DFT results

orthorhombic AgAlO2, point defect Cu_Ag, sublattice concentration 1/8 by PBEsol+D3(BJ) → calculated ε(lowest unoccupied) − ε(highest occupied) 0.148 eV
MgZn3Se4 in P-43m, Te substituting for Se, 1 in 16 by r²SCAN → lattice constant a 5.766 angstrom, average distance from the impurity site to the 4 nearest atoms 2.637 angstrom, relative change in mean atomic volume 1.526 %
BaN6 in P21/m by DD-r2SCANH → calculated largest Eg near the Fermi energy 6.756 eV, calculated ε(lowest unoccupied) − ε(highest occupied) 6.756 eV
Ta2S5 in C2/c by PBEsol → formation energy from the elements -0.8 eV per atom
ScSbSe, (110)-oriented slab, thickness: approx. 11 Å, indexing: ordered cell, substitution: In for outermost Sc by PBEsol → calculated band gap 0.0 eV
FrLuS2 (11-20) surface in R-3m, 9.9 Å slab by PBEsol → E_vac − E_CBM 2.1 eV
La3Al3Ga2SnO14 in P321 by MACE-MPA-0 (machine-learned potential) → formation energy from the elements -2.9 eV per atom
ZrAuCu in P-6m2, point defect Zn_Cu, sublattice concentration 1/12 by r²SCAN → D(E) averaged from about 0.4 eV below to about 0.4 eV above EF 0.582 states/eV per atom
MgAu8Al2 in C2/m by PBEsol → wavenumber of the lowest-lying optical phonon at the Brillouin zone centre (negative if imaginary) 31.38 cm^-1
Ca2Pd3Au in R-3m, point defect Ca_Au^0, pure-element reservoirs, 24-atom supercell by LAK (remark: doubtful: it includes the strain energy of another functional's geometry) → defect formation energy 1.7 eV
RhCoHgGa in F-43m by PBEsol → D(E) averaged from about 0.4 eV below to about 0.4 eV above EF 0.881 states/eV per atom, degree of spin polarisation around EF -18.51 %, maximum local spin moment 0.245 Bohr magnetons
ordered Hf0.5Ti0.5Ag (110) surface in P4mm, 4.7 Å slab by PET-OMAD-S (machine-learned potential) → surface energy γ 1.6 J m⁻²
CaRhN in P4/mmm, point defect F_N, sublattice concentration 1/8 by PBEsol → D(E) averaged from about 0.4 eV below to about 0.4 eV above EF 0.509 states/eV per atom
Ga3Al3As5Sb in Pm, point defect V_As^0 (site 2 of 5), pure-element reservoirs, 24-atom supercell by r2SCAN+rVV10 → defect formation energy 3.5 eV
Pb3Sn2S3Se2 in I4mm by r2SCAN+rVV10 → cell volume per atom 27 Å³ per atom
Ca3SnF2 in Cmcm, neutral Sn vacancy, 24-atom cell by AM05 (remark: doubtful: the moment doesn't fit the electron count, so bands are partly filled on this k-mesh) → net μ_spin per cell 1.535 Bohr magnetons, maximum local spin moment 0.037 Bohr magnetons
Sr2Pt3AuSi4 in P-4m2, point defect Pt_Au^0, pure-element reservoirs, 40-atom supercell by optB86b-vdW (remark: doubtful: it includes the strain energy of another functional's geometry) → defect formation energy -1.0 eV
AlB2-type ZrB2 in P6/mmm, point defect Br_B, sublattice concentration 1/16 by HSE06 → D(E) averaged from about 0.4 eV below to about 0.4 eV above EF 0.158 states/eV per atom
Y2Sc5N7 in C2/m by PBEsol (remark: without LO-TO splitting) → ω_max(Γ) 606 cm^-1
Be3ZnSeTe3 in Pmm2 by PBEsol → density 5.208 g/cc, average distance from each atom to its closest neighbor 2.377 angstrom, lattice constant a 3.963 angstrom, lattice parameter b 7.987 angstrom, lattice constant c 5.581 angstrom, mean Be–neighbor distance (4 nearest neighbors) 2.391 angstrom
ordered YSc0.5Ga0.5N2 in C2/m, point defect Y_i^0, 32-atom simulation cell by r²SCAN → maximum displacement of a host atom from its unrelaxed position 2.259 angstrom
RbPt2S3 in R-3m, point defect Co_Pt (6-fold site), sublattice concentration 1/8 by PBEsol → lattice constant a 6.992 angstrom, lattice constant c 20.06 angstrom, average distance from the impurity site to the 6 nearest atoms 2.279 angstrom, relative change in mean atomic volume -1.729 %
Mg4Ag3Sn (11-20) surface in R-3m, 7.1 Å slab by MACE-MPA-0 (machine-learned potential) → surface energy γ 0.6 J m⁻²
Ti3Al in P6_3/mmc, point defect Sc_Ti, sublattice concentration 1/18 by r²SCAN → substitutional energy 0.5 eV